DFT results

formula & space group & system & method & surface energy [J/m2] \\
\hline
LaPt2Al2 & P4/nmm & (101) surface & DFT (r2SCAN) & 1.33 \\
LiAu$_3$Ga$_3$ & R$\bar{3}$ & (21$\bar{3}$1) facet & DFT (r2SCAN) & 0.81 \\